We ran TASK on a Se vacancy with added N near the interface of amorphous HfO2 on monolayer WSe2 (1.6 Å into the monolayer WSe2 from interface 1) (remark: one site in one model; one charge is only metastable; the same calculation in HSE06 missed its lab check) and found that its transition level above valence band of monolayer WSe2 (+1/0) is -0.10 eV.

When the gas-phase ion-pair formation e⁻ + TiCl3(OSiMe3) → TiCl3⁻ + OSiMe3⁺ (rearranged) + e⁻ is calculated with B2GP-PLYP-D3(BJ)//ωB97X-D3(BJ) (remark: not checked against measurements), the thermochemical threshold energy at 0 K is 9.01 eV.

We ran r2SCAN+rVV10 on Ba-doped orthorhombic Pbcn HfO₂ with 3.12% of cation sites doped and charge-compensating O vacancies on 1.56% of O sites (coherent with the (001) plane of the polar phase at 0% biaxial strain, in its own most stable orientation, one SQS supercell (Hf₃₁BaO₆₃)) (remark: not checked against measurements) and found that its energy relative to the polar Pca21 film is 85.8 meV per formula unit.

When a Zn atom (bonded to 4 O at 1.91 to 1.99 Å) in amorphous ternary oxide containing indium and zinc in a mole ratio of 1 to 5 (pristine structure from quench run 1) is calculated with r2SCAN with semicore states (remark: such values missed their lab check; a learned potential made the glass), the quadrupole coupling C_Q of ⁶⁷Zn is 13.9 MHz.

When the second intermediate in the aqueous cleavage of the Si-C bond of SiF3-CH3 (a cluster model of a low-k organosilicate) by acid hydrolysis with H3O⁺ (3 further explicit waters, etchant at 1 mol/L, associative path; at this point: adduct) is calculated with B3LYP-D4/C-PCM, the Si-C distance (bond to the leaving group) is 1.883 Å.

When gaseous Cu(dmp)2 (dmp: 3-dimethylaminopropyl) is calculated with ωB97M-V//PBE0-D3(BJ), the ground-state spin multiplicity is 2.

When the dissociative attachment process e + SnF₂Br₂ → Br⁻ + SnF₂Br in the gas phase is calculated with r2SCAN-D4//ωB97X-D3(BJ) (remark: not checked against measurements), the thermochemical threshold energy at 0 K is -0.35 eV.

When the reaction Si-O + H2S → Si-SH + H-O of one molecule with one Si-O bond in carbon-doped oxide (SiCOH) with two CH3 for every three Si (amorphous Si₂₇C₁₈O₄₅H₅₄ model) (scission of a representative 1.63 Å bond, with 3 O and 1 C around the attacked silicon and 2 Si subtending 148° at the leaving oxygen) is calculated with r2SCAN+rVV10 (remark: barely checked against measurements; the glass is a bond-switching model; probably about 0.2 eV too low, to judge by coupled cluster on molecules), the transition-state energy (relative to the free gas and the empty glass) is 1.99 eV and the activation barrier (from the molecule's lowest state beside the bond) is 2.02 eV.

We ran LAK on r2SCAN geometries on the F-43m phase of GaAs with Ge-for-As substitution at 6.25% of the As positions (doping level 1.4×10²¹ cm⁻³) (non-SOC calculation, ordered array of neutral impurities, host at its undoped r2SCAN lattice constants) (remark: the same calculation in HSE06 missed its lab check) and found that its calculated change in the band gap on doping (between the host-like band edges) is -0.080 eV.

When single Pb atom on freestanding 1H-MoS₂ monolayer with one S vacancy in the top S layer (as-landed position, atom supplied from below) is calculated with r2SCAN+rVV10 (remark: this method missed its lab check), the height above the sheet's mid-plane is -3.39 Å.

When the reaction Hf(NMe2)4 → Hf(NMe2)3* + NMe2* (Hf(NMe2)4 = tetrakis(dimethylamido)hafnium) at a full inhibitor layer of methanesulfonic acid (bound by MeSO3H → CH3SO3* + ½ H2; 6.1 per nm²), less one molecule per cell, on clean (110) facet of W (simulation cell cross-section 1.48 nm²) is calculated with rev-vdW-DF2//r2SCAN+rVV10 (remark: not checked against measurements; a lower path may exist; from a constrained structure, not a true saddle; the inhibitors move aside, over an unknown barrier), the transition-state energy (relative to the separated reactants) is 2.90 eV and the shift of the transition-state energy by the inhibitor (inhibited less uninhibited surface, each at its best site) is 5.90 eV.

We ran DD-PBE0 on HSE06 geometries on the H–F complex (Hᵢ–Fᵢ) in bixbyite In₂O₃ (charge +1, spin 1/2, about C1 symmetry, nucleus: In with 5 O at 2.10 to 2.21 Å and 1 F at 2.14 Å, 4.38 Å from the atom with the most spin) (remark: the defect's images may have set the spin's place) and found that its quadrupole coupling eQVzz/h of ¹¹⁵In is 237 MHz and its net spin on the atom (in its Voronoi cell) is 0.001 electrons.